Calculated properties

With LAK on r2SCAN geometries, we obtain for a Ga atom (bonded to 4 O; 2.32 Å from the defect) at interstitial H (charge +1; as a hydroxyl; nearest metals Ga at 2.3 Å, Zn at 2.5 Å, Zn at 2.6 Å, Ga at 2.6 Å and Zn at 2.8 Å) in amorphous InGaZnO₄ cooled from the melt at 270 K/ps (remark: such values missed their lab check; a learned potential made the glass; includes a lasting rearrangement of the glass) a quadrupole coupling C_Q of ⁷¹Ga of 12.8 MHz.